First-principles data

| formula | space group | case | method | remark | pair binding energy (negative = bound) [eV] |
|---|---|---|---|---|---|
| Ba3AlSb2SO8 | P-1 | pair in the close arrangement | SG4 | doubtful: it includes the strain energy of another functional's geometry | -0.660 |
| intermetallic Mg2FeCu7In2 | P21 | middle pair | HSE12s | doubtful: it includes the strain energy of another functional's geometry | -0.409 |